Computed values

wurtzite GaN [P63mc], Ni on Ga's site, charge 0, spin 3/2, about C3v symmetry, nucleus: Ga with 4 N at 1.94 to 1.96 Å, 3.17 Å from the atom with the most spin, mean of 3 alike, the higher in isotropic coupling's size of 2 such; r2SCAN on HSE06 geometries; ⁶⁹Ga quadrupolar coupling constant C$_{Q}$ 3.43 MHz; spin density integrated over the atom's Voronoi cell 0.005 electrons